Calculated properties

Crystal  System  Theory  Remark  Result  experiment
crystalline Mo3TaC4 on amorphous Al2O3 with 7 O/nm² between them  -  r2SCAN meta-GGA  a learned potential made the glass  work function of the parted electrode 5.555 eV  -
RbPrSe2(0001)/CaF2(111) interface  -  r2SCAN+rVV10  -  work of separation 0.13 J/m²; shortest distance across 2.80 Å; interface dipole 0.05 eV  -
W2C(010)/BeSiN2(010) interface  -  r2SCAN+rVV10  -  shortest distance across 1.86 Å; interface dipole 0.57 eV  -
a-MgZrO3/4H-SiC  -  r2SCAN meta-GGA  a learned potential made the glass  insulator density 4.395 g/cm³; insulator's optical permittivity 3.787  -
I41/amd TiO2(101) on F-43m GaSb(110)  -  r2SCAN+rVV10 with HSE06 band edges  -  valence offset (film less substrate) -2.95 eV; conduction offset (film less substrate) 0.03 eV  -
Cr on 6H-SiC(0001)  -  r2SCAN with HSE06 band edges  this method failed its lab check  electron barrier 1.17 eV; hole barrier 1.74 eV  Cr on SiC (6H): Schottky barrier for electrons = 1.15 eV (ex-situ measurement)
NbIr3(110)/AlInP2(100) [zincblende (110)] interface  -  r2SCAN+rVV10  this method failed a lab check: work of separation  work of separation 3.80 J/m²  -
GaP/AlP0.75As0.25 interface, coherently strained to (001)-oriented GaP  -  HSE06 + SOC  -  electron barrier from the first layer into the second -0.607 eV; hole barrier from the first layer into the second 0.364 eV; computed first layer's gap 2.218 eV; computed second layer's gap 1.975 eV  -
Cs2S(001)/Si3Ge(210) [diamond structure (310)] interface  -  r2SCAN+rVV10  -  work of separation 1.15 J/m²; shortest distance across 2.17 Å; interface dipole -2.88 eV  -
Sb in place of Ge or Si at the interface of SiO2 on Si0.75Ge0.25(001)  1.66×10¹⁴ per cm²  HSE06 hybrid DFT  includes band bending; an idealized interface; this method failed its lab check  potential step from the dopant (rise of SiO2's bands against Si0.75Ge0.25's) -0.66 eV  -
SrPd5(10-10)/AgCd2GaS4(010) interface  -  r2SCAN+rVV10  -  shortest distance across 2.33 Å; interface dipole -0.14 eV  -
SrRuO3(010)/ZnSe(100) interface  -  r2SCAN+rVV10  this method failed a lab check: work of separation  work of separation 1.51 J/m²  -
Ge/Al0.1875Ga0.8125As0.875P0.125 interface, coherently strained to (110)-oriented Ge  -  HSE06 + SOC  this method failed a lab check: barrier for electrons  electron barrier from the first layer into the second 0.160 eV  -
O as an interstitial at the interface of NiGe(001) on Ge(001)  1.03×10¹⁴ per cm²  r2SCAN meta-GGA  another sort of site lies lower; the Fermi level reaches a band edge; an idealized interface; this method failed its lab check  shift of the electron barrier (doped less clean) -0.02 eV  -
Au(001)/HfSiO4(101) (zircon structure) interface  -  r2SCAN+rVV10 with HSE06 band edges  -  electron barrier 4.40 eV  -
Ta on In2AsP(110)  -  r2SCAN meta-GGA  -  interface energy -0.21 J/m²  -
B impurity in Ir at T = 650 K  -  r2SCAN meta-GGA  -  free energy of segregation to grain boundaries -1.648 eV; segregation energy at the deepest site -1.790 eV; volume added per dissolved atom 8.700 Å³  -
MoTeS on PtTe2  -  HSE06 with r2SCAN's spin-orbit shift  unreliable, as it has next to no gap  computed lower sheet's gap 0.646 eV; computed upper sheet's gap 1.490 eV  -
β-Ga2O3/β-In0.5Al0.5GaO3 interface, coherently strained to (001)-oriented β-In0.5Al0.5GaO3  -  a dielectric-dependent hybrid + SOC  -  electron barrier from the first layer into the second 0.088 eV; computed first layer's gap 4.697 eV; computed second layer's gap 4.664 eV  -
PtTe2/HfSe2 monolayer  -  r2SCAN+rVV10  -  unrelaxed work of separation 0.265 J/m²; spacing 3.457 Å; work function of the contact 4.414 eV; change of vacuum level on adding the sheet 0.567 eV  -
ScTaO4(010) on a BaNiF6(10-10) substrate  -  r2SCAN+rVV10 with HSE06 band edges  -  valence offset (film less substrate) 2.44 eV; conduction offset (film less substrate) 4.25 eV  -
vertical Cu2WS4/antimonene heterostructure of monolayers  -  HSE06 with r2SCAN's spin-orbit shift  -  computed lower sheet's gap 1.466 eV; computed upper sheet's gap 2.485 eV  -
RbLuO2(0001)/ZnF2(101) interface  -  r2SCAN+rVV10  -  work of separation 0.33 J/m²; shortest distance across 2.90 Å; interface dipole -2.75 eV  -
Ti5Si3 in contact with CdS(000-1)  -  r2SCAN meta-GGA  -  interface energy -0.54 J/m²  -
a-Ta0.7Dy0.3O2.2/GaN  -  r2SCAN meta-GGA  a learned potential made the glass  insulator density 7.569 g/cm³; insulator's optical permittivity 3.938  -
substitutional O on the N site at the In0.25Ga0.75N/GaN(0001) interface  2.85×10¹⁴ per cm²  HSE06 hybrid DFT  -  energy relative to the main interface site (in place of N, in the interior of GaN) 0.47 eV; energy relative to the main interface site (in place of N, in the first atomic layer of In0.25Ga0.75N) 0.00 eV; energy relative to the main interface site (in place of N, in the interior of In0.25Ga0.75N) -0.03 eV  -
PrMg2(110)/Cu2SiS3(010) interface  -  r2SCAN+rVV10  -  shortest distance across 2.51 Å; interface dipole -1.53 eV  -
CoPt(100)/RuSi(110) interface  -  r2SCAN+rVV10  -  shortest distance across 2.38 Å; interface dipole -0.47 eV  -
Cu2ZnGeSe4(101) on a MgPSe3(0001) substrate  -  r2SCAN+rVV10 with HSE06 band edges  -  valence offset (film less substrate) 0.94 eV; conduction offset (film less substrate) -1.26 eV  -
LiTl(110)/Ba2ZnBi2(010) interface  -  r2SCAN+rVV10  -  shortest distance across 2.95 Å; interface dipole 0.75 eV  -
BeO(10-10) on a RuP2(101) substrate  -  r2SCAN+rVV10 with HSE06 band edges  -  valence offset (film less substrate) -3.35 eV; conduction offset (film less substrate) 5.20 eV  -
Ge/Si0.59375Ge0.3125Sn0.09375 on Si0.875Sn0.125(001)  -  HSE06 + SOC  -  electron barrier from the first layer into the second -0.232 eV; hole barrier from the first layer into the second 0.407 eV; computed first layer's gap 0.694 eV; computed second layer's gap 0.869 eV  -